Simulation summary

We ran r²SCAN+rVV10 shifted to the HSE06 gap on monoclinic C6H6N4O (space group #14) and found that its E_onset (direct absorption, α = 1/μm) is 2.91 eV, its theoretical energy difference ΔE (absorption onset minus band gap) is 0.00 eV, its E_onset (direct absorption, α = 10/μm) is 3.02 eV, its direct-transition absorption coefficient α(589 nm) is 0.00 per μm and its ideal PCE at 0.5 μm absorber thickness (direct transitions only) is 5.7 %.